Simulation summary

compound	system	functional	remark	germanium partial atomic charge (IAO scheme, ground state) [e]
slab of GaN with SiO2-covered polar faces	added Ge atom (bonded to 3 N at 1.99 to 2.08 Å; 0.4 Å into the GaN from the interface at the Ga face (0001) of GaN) at a Ga dangling bond (backed by three N) with Ge in place of the Ga (charge 0; 0.4 Å into the GaN from the interface at the Ga face (0001) of GaN) in a stack	HSE06	one small model of the interface	0.68
GaN(0001) with an overlayer of Al2SiO5	added Ge atom (bonded to 3 N at 2.02 to 2.06 Å; 0.6 Å into the GaN from the interface at the Ga face (0001) of GaN) at a Ga dangling bond (backed by three N) with Ge in place of the Ga (charge 0; 0.6 Å into the GaN from the interface at the Ga face (0001) of GaN) in a stack	HSE06	one small model of the interface	0.67